gaseous ZnS⁺, doublet, cation of: zinc monosulfide by ωB97X-D3(BJ) => zinc–sulfur distance 2.142 Å